Q: What does PBEsol give for Ga4Al2SbP2N3 [Pm] (remark: doubtful: the cell and its end members may not have kept one structure)?
A: The Ga4Al2P3N3–Ga4Al2Sb3N3 mixing energy (Pm endmembers as reference) is 96.23 meV atom⁻¹.